compound & space group & system & method & remark & result \\
\hline
Sr4Bi2O & I4mm & (110) surface & the study of adsorption in HSE06 (starting from r2SCAN+rVV10's structures) & at this coverage & HSE06-calculated hydrogen adsorption energy ΔE_H 0.47 eV \\
BaCoO2 & P3121 & - & DFT-r2SCAN & - & ΔEf -2.00 eV atom⁻¹ \\
Zr7N8 & Fm-3m & (100) surface & DFT-r2SCAN & - & adsorption energy of the undissociated H2 molecule with the r²SCAN meta-GGA -0.14 eV \\
Sc5Ti3N8 & R-3m & - & DFT-r2SCAN & - & K0 243 GPa \\
Sr2Ge & Pnma & - & vdW-DF-cx & - & net magnetization 0.00 μB/atom \\
LiN3 & C2/m & - & r2SCAN+rVV10 & - & elastic shear modulus 20 GPa; Young's modulus of elasticity 52 GPa \\
V2CAs MAX phase & - & - & DFT-r2SCAN & - & K0 216 GPa \\
Na3LiHf2S6 & C2/m & C at the S position (C_{S}) & the study of a defect (r2SCAN, against HSE06's band edges) & - & E_form (mid-gap Fermi level, growth conditions favoring the defect) 3.08 eV \\
FeGaTeO6 & P-31c & - & r2SCANh & - & calculated bandgap energy 3.08 eV \\
ZrNbRh6 & P63/mmc & - & DFT-r2SCAN & - & volume per atom 14.8 Å³/atom \\
BaGe2O5 & Cmce & - & r2SCAN+rVV10 & - & density 6.22 g/cm³; E_compound − E_competing phases -2 meV per atom; cohesion energy 5.39 eV atom⁻¹ \\
Na3MoN3 & Cc & - & DFT-r2SCAN & - & net magnetization 0.00 μB/atom \\